According to HSE06 on r2SCAN geometries, an O atom (bonded to 1 In and 2 Ga; 3.11 Å from the defect) at interstitial H (charge -1; as H on metal; nearest metals Ga at 1.6 Å, Zn at 2.9 Å, Ga at 3.2 Å, In at 3.2 Å and Ga at 3.3 Å) in InGaZnO4 (amorphous) (remark: such values missed their lab check; a learned potential made the glass; usually not the lowest form at this charge) has a C_Q (e²qQ/h) of ¹⁷O of -4.53 MHz.